HSE06 predicts that chalcopyrite magnesium silicon diphosphide (-1.5% uniaxial strain along [110]) has an electron effective mass of 0.33 m0.
r2SCAN+D3(BJ) predicts that C8H14O4 (P1) (-1% biaxial strain in the (010) plane) (remark: doubtful) has an electron effective mass of 6.96 m0.
rMS-RPBEl gives MgCdHgS3 (C222) an electron effective mass of 0.17 m0.
TASK predicts that Al6P2AsSb3 (P3m1) (remark: doubtful) has an electron effective mass of 0.38 m0.
BLYP+D3(BJ) gives Mg2SnSiAs4 (I-4) (+2% biaxial strain in the (100) plane, other dimensions held) an electron effective mass of 0.08 m0.
rVV10 predicts that C4H12Si (Pnma) (at 6 GPa) has an electron effective mass of 0.62 m0.
r2SCAN predicts that sodium hydroselenide (P21/m) (+2.25% shear strain between [001] and [010]) has an electron effective mass of 0.30 m0.
SG4 gives ZrTi3O8 (Pm) (-2.4% uniaxial strain along [010]) an electron effective mass of 3.76 m0.
HSE06+D3 predicts that C7H5N3S6 (P-1) (remark: doubtful) has an electron effective mass of 2.74 m0.
r2SCAN gives BaSrPb4O6 (Amm2) an electron effective mass of 0.38 m0.
LDA gives SrAl2SnO6 (P-3m1) an electron effective mass of 0.37 m0.
r2SCAN gives magnesium orthogermanate (Cmc21) (on the lattice of Mg2SiO4) an electron effective mass of 0.39 m0.
PBEsol+SOC gives double perovskite cesium sodium indium chloride an electron effective mass of 0.42 m0.
LDA gives Cs2InCl5 (P4/mmm) (-1% uniaxial strain along [100]) (remark: doubtful: the pseudopotential, basis or grid may have caused an error) an electron effective mass of 1.01 m0.
PBEsol gives RaSnCl6 (R-3) an electron effective mass of 0.61 m0.
PBEsol predicts that Sr2NiH4 (I4/mmm) has an electron effective mass of 0.36 m0.